First-principles data

monoclinic HfO₂ (P2₁/c, no. 14), indium-vacancy pair (In_Hf–V_O), charge +2, spin 1/2, on the O site with 3 Hf at a mean 2.08 Å, about C1 symmetry, nucleus: Hf with 7 O at 2.06 to 2.24 Å, 3.38 Å from the atom with the most spin; HSE06; net spin within the atom's Voronoi cell -0.003 electrons; atomic d spin population ρd (PAW sphere) -0.003 electrons
non-crystalline InGaZnO₄ formed by cooling at 270 kelvin per picosecond, Zn atom (bonded to 4 O; 3.74 Å from the defect) at an O vacancy (charge 0; the missing O was bonded to 1 In and 2 Ga; nearest metals Ga at 1.4 Å, Ga at 1.5 Å, In at 2.3 Å, In at 3.3 Å and In at 3.7 Å); HSE06 on r²SCAN geometries (remark: such values missed their lab check; a learned potential made the glass; includes a lasting rearrangement of the glass); C_Q(⁶⁷Zn) 33.1 MHz
amorphous SiO2 with 4.1 OH per nm², Si atom (in a molecule with no bond to the surface; bonded to 3 O and C) of intact adsorbed (3-aminopropyl)triethoxysilane, coverage 0.69 per nm²; r²SCAN on r²SCAN+rVV10 geometries (remark: one small patch, and a learned potential made the glass; the surface is metastable, as it has a lower form); Bader atomic charge q(Si) in the electronic ground state 3.09 e; Bader atomic charge q(Si) in the core-hole final state, hole charge counted 2.91 e; gain in QTAIM electron population of the adsorbate due to the core hole (exaggerates the charge transfer) 0.06
bare (110) face of molybdenum, reaction AlMe3 → AlMe2* + Me* (AlMe3 = trimethylaluminium), 1.12 nm² surface unit cell, gas-phase pressure of 10 Pa; transition-state theory on r²SCAN+rVV10 (remark: this method missed its lab check on sticking probabilities; a lower path may exist; a lower, reacted state exists); log₁₀ of the net reaction rate per surface site (s⁻¹) at 150 °C, side reactions ignored 4.5; log₁₀ of the net reaction rate per surface site (s⁻¹) at 250 °C, side reactions ignored 4.4; log₁₀ of the net reaction rate per surface site (s⁻¹) at 350 °C, side reactions ignored 4.4; log₁₀ of the net reaction rate per surface site (s⁻¹) at 450 °C, side reactions ignored 4.1
Si (Fd-3m), Frank partial of vacancy type, Burgers vector 1/3⟨111⟩, line along ⟨110⟩, fault plane (111), core structure: 5/7 ring, with every atom fourfold, dipole array with cores 16 Å apart; dielectric-dependent r²SCAN hybrid on r²SCAN geometries (remark: not checked against measurements); E_core + Eel + ESF per unit length of dislocation 1.164 eV/Å
scission of surface-bound CH₂CH(C)C(CCH)CHC into surface-bound CH₂CHC(CCH)CHC and a carbon adatom on Ru(101̄5); optB88-vdW//rev-vdW-DF2 (remark: the same calculation in rev-vdW-DF2 missed its lab check); transition-state energy relative to the adsorbed reactant 0.47 eV
TiO₂:Al (rutile, 2 Al_Ti + 1 V_O in 16 f.u.), lowest-energy configuration found, (101) film coherently strained to MoO₂, space group P1, ideal rutile axes; LDA (remark: not checked against measurements; the rutile cell can't hold a distortion that may lower it; for one orientation of the dopants; undoped rutile TiO2 comes out much too soft; includes local shifts around the defects); average polar displacement of Ti along a 0.003 Å; polar displacement parallel to b averaged over titanium sites 0.017 Å; c component of the average Ti polar displacement 0.048 Å
amorphous indium gallium zinc oxide with an atomic ratio of In:Ga:Zn = 2:3:1, Ga atom (neighbours O at 1.79, 1.80, 1.87 and 1.91 Å; nearest metal Zn at 2.93 Å; 2.42 Å from the defect) at interstitial H (charge +1; as a hydroxyl; nearest metals Ga at 2.4 Å, Ga at 2.5 Å, Ga at 2.8 Å, Ga at 2.8 Å and In at 3.2 Å); r2SCAN (remark: such values missed their lab check; a learned potential made the glass); ⁷¹Ga quadrupolar coupling constant C_Q 25.5 MHz; asymmetry ηQ of the quadrupole coupling tensor 0.36
gaseous Sn(O)Me, name: methyloxotin; binary-encounter-Bethe (BEB) theory on Hartree-Fock orbitals with an ωB97M-V threshold (remark: not checked against measurements; its ionization threshold is unsure); electron-impact ionisation rate coefficient for Maxwellian electrons at kT = 2 eV 3.8e-16 m³/s; electron-impact ionisation rate coefficient for Maxwellian electrons at kT = 3 eV 2.5e-15 m³/s; electron-impact ionisation rate coefficient for Maxwellian electrons at kT = 5 eV 1.4e-14 m³/s; electron-impact ionisation rate coefficient for Maxwellian electrons at kT = 10 eV 6.3e-14 m³/s
YAG (Y₃Al₅O₁₂), antimony on the yttrium site (Sb_Y); DD-RSH-CAM (remark: a further charge may be stable); max. stable charge state q 2 e; lower limit of the stable charge states 0.00 e
breaking of the Si-N bond by H₂F₃⁻(aq) in SiN_x modeled as the cluster Si(NH₂)₂(OH)-NHSiH₃, 3 added explicit waters, c(etchant) = 1 mol/L, along the associative path; r²SCAN-D4/SMD//B3LYP-D4 (remark: this method missed its lab check; in ωB97M-V/SMD it lies below a neighboring minimum, so is no barrier from that side); Gibbs free energy change at 25 °C from the separated reactants to transition state 4 (H-transfer step) -56.8 kJ/mol
α-Al2O3 (R-3c), Mo on Al's site, in its lowest form at each charge; HSE06 (remark: the supercell may bias an open shell's anisotropy; not checked against measurements); lowest principal value of the elastic dipole tensor for q = +1, EF = E_VBM (positive = expansive) 10.1 eV; P2 (principal elastic dipole components ordered P1 ≤ P2 ≤ P3, positive = expansive), q = +1, EF = E_VBM 10.1 eV; largest principal value of the elastic dipole tensor in charge state +1 with the Fermi level at the VBM (positive for lattice expansion) 17.7 eV
cubic TiN (Fm3̄m, no. 225); PBEsol on rescaled r²SCAN geometries; formation energy from the elements -1.93 eV/atom; vs expt.: formation enthalpy -80.5 kcal/mol (face-centred cubic)
B20 CoSi, r2SCAN-relaxed structure; LAK + Boltzmann transport with a constant mean free path (remark: not checked against measurements); three-axis average of the transverse orbital MR at a field-mean free path product of 100 T nm 1.6 %; three-axis average of the transverse orbital MR at a field-mean free path product of 1000 T nm 69 %; longitudinal orbital magnetoresistance Δρ/ρ at Bℓ = 100 T nm, averaged over three axes 0.27 %; longitudinal orbital magnetoresistance Δρ/ρ at Bℓ = 1000 T nm, averaged over three axes 5.0 %